First-principles data

RPBE ΔSCF on r²SCAN+rVV10 geometries predicts that a C atom (bonded to 3 H and C; 6.6 Å above the adsorbate-free surface's top heavy atom) of intact adsorbed Si(OEt)4 on adsorbate-free Cu (111) facet (surface coverage 0.67 nm⁻²) (remark: its lab check passed, but had no case like this; a charge-transfer final state, so the main line may lie higher) has a BE(C 1s) relative to the Fermi edge with single-line experimental calibration of 286.37 eV.
r²SCAN ΔSCF on r²SCAN+rVV10 geometries predicts that a C atom (in C8H18N2Ni; bonded to H, N and 2 C; one of 2 alike) of the adsorbed product of the step Si-H* + Ni(iPr-amd)2 → Si-Ni(iPr-amd)* + HiPr-amd (iPr-amd = N,N'-diisopropylacetamidinato) on (2×1)-reconstructed Si(100) surface with each dimer atom capped by one H (surface coverage 0.85 nm⁻²) (remark: its lab check passed, but had no case like this; the product may have lower forms) has a C 1s binding energy (referenced to the vacuum level of the adsorbate-free surface, calibrated to one measured line) of 290.59 eV.
PBEsol ΔSCF on r²SCAN+rVV10 geometries gives a C atom (in C3H10NSi; bonded to 3 H and Si; one of 3 alike) of reacted SiMe3(NHSiMe3) (split into C3H9Si (on Si) and C3H10NSi (on Si)) on pristine NiSi(010) in the Pnma setting with b as the smallest lattice parameter (surface coverage 0.44 nm⁻²) (remark: its lab check passed, but had no case like this; the thin slab distorts; the surface is metastable, as it has a lower form; other products may be lower; a charge-transfer final state, so the main line may lie higher) a BE(C 1s) relative to the Fermi edge with single-line experimental calibration of 284.34 eV.
HSE06 ΔSCF on r²SCAN+rVV10 geometries predicts that a C atom (bonded to H and 2 C; C-C 1.37 to 1.43 Å) of intact adsorbed Ru(EtCp)2 on bare Si0.5Ge0.5(100), with buckled dimers (p(2×2)) (coverage 0.82 per nm²) (remark: its lab check passed, but had no case like this; one random arrangement of the alloy; partly dissociated, with a bond stretched by over 18%; less sure, as electrons probably drifted into a level that the hole pulls down) has a C 1s binding energy (referenced to the vacuum level of the adsorbate-free surface, calibrated to one measured line) of 289.18 eV.
PBEsol ΔSCF on r²SCAN+rVV10 geometries gives a C atom (in C5H7O2; bonded to O and 2 C; one of 2 alike) of reacted acetylacetone (enol) (split into C5H7O2 (on In) and H (on O)) on OH-terminated bixbyite In2O3(111) with a bridging OH density of 3.4 nm⁻² (surface coverage 0.56 nm⁻²) (remark: other products may be lower; less sure, as electrons probably drifted into a level that the hole pulls down) a C 1s binding energy (referenced to the vacuum level of the adsorbate-free surface, calibrated to one measured line) of 291.28 eV.
RPBE ΔSCF on r²SCAN+rVV10 geometries gives a C atom (in C8H22N2Si; bonded to 3 H and C; C-C 1.52 Å; one of 5 alike) of reacted SiH2(NHtBu)2 (turned into C8H23N2Si (with H from the slab, on Ru)) on H-covered Ru(0001) (θ = 1 ML, fcc sites) (surface coverage 0.63 nm⁻²) (remark: its lab check passed, but had no case like this; other products may be lower; the hole is probably overscreened in this small cell) a BE(C 1s) relative to the Fermi edge with single-line experimental calibration of 285.37 eV.
r²SCAN ΔSCF on r²SCAN+rVV10 geometries gives a C atom (in C5H7O2, which has no bond to the surface; bonded to H and 2 C) of reacted acetylacetone (enol) (split into C5H7O2 (with no bond to the surface) and H (on N)) on β-Si3N4(10-10) surface with 4.5 NH2 and 4.5 NH groups per nm² (surface coverage 0.76 nm⁻²) (remark: its lab check passed, but had no case like this; other products may be lower) a C 1s binding energy (referenced to the vacuum level of the adsorbate-free surface, calibrated to one measured line) of 288.08 eV.
HSE06 ΔSCF on r²SCAN+rVV10 geometries gives a C atom (bonded to 2 H, and to O and Hf of the surface) of intact adsorbed CH2 on hydroxylated (-111) surface of monoclinic HfO2 with 2.3 terminal and 2.3 bridging OH groups per nm² (surface coverage 0.76 nm⁻²) (remark: its lab check passed, but had no case like this; at best metastable, as a reacted form is lower; a bond of the surface opens) a C 1s binding energy (referenced to the vacuum level of the adsorbate-free surface, calibrated to one measured line) of 289.34 eV.
PBEsol ΔSCF on r²SCAN+rVV10 geometries gives a C atom (in C4H10AlO; bonded to H, O and 2 C) of the adsorbed product of the step O-H* + AlMe2(OiPr) → O-AlMe(OiPr)* + CH4 on amorphous SiO2 surface with OH at an areal density of 4.1 nm⁻² (surface coverage 0.69 nm⁻²) (remark: its lab check passed, but had no case like this; one small patch, and a learned potential made the glass; the surface is metastable, as it has a lower form; the product may have lower forms) a C 1s binding energy (referenced to the vacuum level of the adsorbate-free surface, calibrated to one measured line) of 291.95 eV.
PBEsol ΔSCF on r²SCAN+rVV10 geometries predicts that a C atom (bonded to 3 H and C, and to Ti of the surface; one of 2 alike) of intact adsorbed Ti(OiPr)4 on bare C54-TiSi2(001) (coverage 0.64 per nm²) (remark: its lab check passed, but had no case like this; the thin slab distorts; the surface is metastable, as it has a lower form) has a BE(C 1s) relative to the Fermi edge with single-line experimental calibration of 285.03 eV.
RPBE ΔSCF on r²SCAN+rVV10 geometries gives a C atom (in C2H6N; bonded to 3 H and N, and to 2 Ti of the surface) of reacted SiMe2(NMe2)2 (split into C4H10NSi (on Ti), 2 × H (on Ti) and C2H6N (on Ti)) on adsorbate-free Ti (0001) facet (surface coverage 0.84 nm⁻²) (remark: its lab check passed, but had no case like this; other products may be lower) a BE(C 1s) relative to the Fermi edge with single-line experimental calibration of 285.90 eV.
RPBE ΔSCF on r²SCAN+rVV10 geometries predicts that a C atom (in CH3; bonded to 3 H, and to 3 Co of the surface) of the adsorbed product of the step NMe2* → NMe* + CH3* (earlier: NMe2 is adsorbed alone) on adsorbate-free Co (0001) facet (surface coverage 1.19 nm⁻²) (remark: its lab check passed, but had no case like this; the product may have lower forms) has a BE(C 1s) relative to the Fermi edge with single-line experimental calibration of 283.91 eV.